First-principles data

We ran scalar-relativistic Hartree-Fock on the Co + Re system (two neutral atoms in free space) (lowest-energy state found, separate α and β spatial orbitals) (remark: unlike r2SCAN's) and found that its net number of unpaired electrons at 1.2 Å is 0.00, its net number of unpaired electrons at 1.5 Å is 2, its net number of unpaired electrons at 1.6 Å is 6 and its net number of unpaired electrons at 2 Å is 8.
We ran scalar-relativistic Hartree-Fock on the Br + Cs system (two neutral atoms in free space) (lowest-energy state found, separate α and β spatial orbitals) (remark: unlike r2SCAN's) and found that its net number of unpaired electrons at 1.4 Å is 0.00.
We ran scalar-relativistic CCSD(T) on the Mg + Ar system (two neutral atoms in free space) (lowest-energy state found, separate α and β spatial orbitals) (remark: unlike r2SCAN's) and found that its net number of unpaired electrons at 0.4 Å is 2 and its net number of unpaired electrons at 0.6 Å is 0.00.
When the Si + In system (two neutral atoms in free space) (lowest-energy state found, separate α and β spatial orbitals) is calculated with scalar-relativistic LDA (remark: unlike r2SCAN's), the net number of unpaired electrons at 2 Å is 1.
When an isolated pair of neutral Co and Lu atoms (lowest electronic state found, spin-unrestricted) is calculated with scalar-relativistic r²SCAN, the net number of unpaired electrons at 0.35 Å is 4, the net number of unpaired electrons at 0.4 Å is 4, the net number of unpaired electrons at 0.45 Å is 2, the net number of unpaired electrons at 0.5 Å is 2, the net number of unpaired electrons at 0.6 Å is 2 and the net number of unpaired electrons at 0.7 Å is 2.
We ran scalar-relativistic LDA on an isolated pair of neutral Kr and Hg atoms (lowest electronic state found, spin-unrestricted) (remark: unlike r2SCAN's) and found that its net number of unpaired electrons at 0.45 Å is 2 and its net number of unpaired electrons at 0.7 Å is 0.00.
We ran scalar-relativistic r²SCAN on the Ni + Cs system (two neutral atoms in free space) (lowest-energy state found, separate α and β spatial orbitals) and found that its net number of unpaired electrons at 2.2 Å is 1.
When an isolated pair of neutral Te and Ta atoms (lowest electronic state found, spin-unrestricted) is calculated with scalar-relativistic LDA (remark: unlike r2SCAN's), the net number of unpaired electrons at 0.4 Å is 3 and the net number of unpaired electrons at 1.4 Å is 1.
We ran scalar-relativistic MP2 on the K + As system (two neutral atoms in free space) (lowest-energy state found, separate α and β spatial orbitals) (remark: unlike r2SCAN's) and found that its net number of unpaired electrons at 0.8 Å is 0.00.
When an isolated pair of neutral Cl and Rh atoms (lowest electronic state found, spin-unrestricted) is calculated with scalar-relativistic r²SCAN, the net number of unpaired electrons at 1.2 Å is 2, the net number of unpaired electrons at 1.3 Å is 2, the net number of unpaired electrons at 1.4 Å is 2, the net number of unpaired electrons at 1.5 Å is 2, the net number of unpaired electrons at 1.6 Å is 2 and the net number of unpaired electrons at 1.8 Å is 2.
We ran scalar-relativistic ωB97M-V on the Sc + Pt system (two neutral atoms in free space) (lowest-energy state found, separate α and β spatial orbitals) (remark: unlike r2SCAN's) and found that its net number of unpaired electrons at 0.45 Å is 3.
We ran scalar-relativistic r²SCAN on the He + F system (two neutral atoms in free space) (lowest-energy state found, separate α and β spatial orbitals) and found that its net number of unpaired electrons at 0.6 Å is 1, its net number of unpaired electrons at 0.7 Å is 1, its net number of unpaired electrons at 0.8 Å is 1, its net number of unpaired electrons at 0.9 Å is 1, its net number of unpaired electrons at 1 Å is 1 and its net number of unpaired electrons at 1.1 Å is 1.
We ran scalar-relativistic PBE0 on the Y + Cd system (two neutral atoms in free space) (lowest-energy state found, separate α and β spatial orbitals) (remark: unlike r2SCAN's) and found that its net number of unpaired electrons at 0.8 Å is 1.
We ran scalar-relativistic Hartree-Fock on the B + Kr system (two neutral atoms in free space) (lowest-energy state found, separate α and β spatial orbitals) (remark: unlike r2SCAN's) and found that its net number of unpaired electrons at 0.8 Å is 3, its net number of unpaired electrons at 1.3 Å is 3, its net number of unpaired electrons at 1.4 Å is 3, its net number of unpaired electrons at 1.5 Å is 3 and its net number of unpaired electrons at 1.6 Å is 3.
We ran scalar-relativistic r²SCAN on the V + Ga system (two neutral atoms in free space) (lowest-energy state found, separate α and β spatial orbitals) and found that its net number of unpaired electrons at 2 Å is 6 and its net number of unpaired electrons at 2.2 Å is 6.
When the B + Pb system (two neutral atoms in free space) (lowest-energy state found, separate α and β spatial orbitals) is calculated with scalar-relativistic CCSD(T) (remark: unlike r2SCAN's), the net number of unpaired electrons at 1.8 Å is 1.
We ran scalar-relativistic CCSD(T) on the Y + Hg system (two neutral atoms in free space) (lowest-energy state found, separate α and β spatial orbitals) (remark: less sure, as one determinant describes the pair poorly; unlike r2SCAN's) and found that its net number of unpaired electrons at 2.2 Å is 1.
We ran scalar-relativistic CCSD(T) on the C + Al system (two neutral atoms in free space) (lowest-energy state found, separate α and β spatial orbitals) (remark: unlike r2SCAN's) and found that its net number of unpaired electrons at 1.5 Å is 3.
We ran scalar-relativistic r²SCAN on the Si + Ir system (two neutral atoms in free space) (lowest-energy state found, separate α and β spatial orbitals) and found that its net number of unpaired electrons at 0.25 Å is 1, its net number of unpaired electrons at 0.3 Å is 3, its net number of unpaired electrons at 0.35 Å is 3, its net number of unpaired electrons at 0.4 Å is 1, its net number of unpaired electrons at 0.45 Å is 1 and its net number of unpaired electrons at 0.5 Å is 1.
We ran scalar-relativistic r²SCAN on the Zr + Cs system (two neutral atoms in free space) (lowest-energy state found, separate α and β spatial orbitals) and found that its net number of unpaired electrons at 0.8 Å is 1, its net number of unpaired electrons at 0.9 Å is 3, its net number of unpaired electrons at 1 Å is 3, its net number of unpaired electrons at 1.1 Å is 3, its net number of unpaired electrons at 1.2 Å is 1 and its net number of unpaired electrons at 1.3 Å is 5.
We ran scalar-relativistic r²SCAN on the O + Bi system (two neutral atoms in free space) (lowest-energy state found, separate α and β spatial orbitals) and found that its net number of unpaired electrons at 0.2 Å is 3, its net number of unpaired electrons at 0.25 Å is 3, its net number of unpaired electrons at 0.3 Å is 3, its net number of unpaired electrons at 0.35 Å is 3, its net number of unpaired electrons at 0.4 Å is 3 and its net number of unpaired electrons at 0.45 Å is 3.
We ran scalar-relativistic LDA on the Y + Ru system (two neutral atoms in free space) (lowest-energy state found, separate α and β spatial orbitals) (remark: unlike r2SCAN's) and found that its net number of unpaired electrons at 0.4 Å is 3 and its net number of unpaired electrons at 0.45 Å is 1.
We ran scalar-relativistic CCSD(T) on an isolated pair of neutral K and Fe atoms (lowest electronic state found, spin-unrestricted) (remark: unlike r2SCAN's) and found that its net number of unpaired electrons at 1.6 Å is 3.
When the Y + Tl system (two neutral atoms in free space) (lowest-energy state found, separate α and β spatial orbitals) is calculated with scalar-relativistic r²SCAN, the net number of unpaired electrons at 0.8 Å is 0.00, the net number of unpaired electrons at 0.9 Å is 0.00, the net number of unpaired electrons at 1 Å is 0.00, the net number of unpaired electrons at 1.1 Å is 0.00, the net number of unpaired electrons at 1.2 Å is 2 and the net number of unpaired electrons at 1.3 Å is 2.
When the C + Ta system (two neutral atoms in free space) (lowest-energy state found, separate α and β spatial orbitals) is calculated with scalar-relativistic Hartree-Fock (remark: unlike r2SCAN's), the net number of unpaired electrons at 0.45 Å is 3 and the net number of unpaired electrons at 0.5 Å is 3.
When the Mg + P system (two neutral atoms in free space) (lowest-energy state found, separate α and β spatial orbitals) is calculated with scalar-relativistic r²SCAN, the net number of unpaired electrons at 1.1 Å is 1, the net number of unpaired electrons at 1.2 Å is 1, the net number of unpaired electrons at 1.3 Å is 1, the net number of unpaired electrons at 1.4 Å is 1, the net number of unpaired electrons at 1.5 Å is 1 and the net number of unpaired electrons at 1.6 Å is 1.
We ran scalar-relativistic MP2 on the Mo + W system (two neutral atoms in free space) (lowest-energy state found, separate α and β spatial orbitals) (remark: less sure, as one determinant describes the pair poorly; unlike r2SCAN's) and found that its net number of unpaired electrons at 1.5 Å is 2 and its net number of unpaired electrons at 2 Å is 2.
When an isolated pair of neutral P and Ni atoms (lowest electronic state found, spin-unrestricted) is calculated with scalar-relativistic r²SCAN, the net number of unpaired electrons at 0.6 Å is 1, the net number of unpaired electrons at 0.7 Å is 1, the net number of unpaired electrons at 0.8 Å is 3, the net number of unpaired electrons at 0.9 Å is 3, the net number of unpaired electrons at 1 Å is 3 and the net number of unpaired electrons at 1.1 Å is 3.
We ran scalar-relativistic LDA on the Cu + W system (two neutral atoms in free space) (lowest-energy state found, separate α and β spatial orbitals) (remark: unlike r2SCAN's) and found that its net number of unpaired electrons at 1.1 Å is 3.
We ran scalar-relativistic Hartree-Fock on a system of two uncharged Na atoms in free space (lowest-energy state found, separate α and β spatial orbitals) (remark: unlike r2SCAN's) and found that its net number of unpaired electrons at 0.1 Å is 4.
We ran scalar-relativistic r²SCAN on the Cd + Xe system (two neutral atoms in free space) (lowest-energy state found, separate α and β spatial orbitals) and found that its net number of unpaired electrons at 0.35 Å is 0.00, its net number of unpaired electrons at 0.4 Å is 0.00, its net number of unpaired electrons at 0.45 Å is 0.00, its net number of unpaired electrons at 0.5 Å is 0.00, its net number of unpaired electrons at 0.7 Å is 4 and its net number of unpaired electrons at 0.8 Å is 2.
We ran scalar-relativistic PBE0 on the Mg + Si system (two neutral atoms in free space) (lowest-energy state found, separate α and β spatial orbitals) (remark: unlike r2SCAN's) and found that its net number of unpaired electrons at 0.15 Å is 0.00.